Simulation summary

Compound; Symmetry; Theory; Enthalpy of formation [eV per atom]
Ta₂W₃Ti₄; P-3m1; BEEF-vdW; 0.07
ErPdSn; P-62m; r2SCAN; -0.97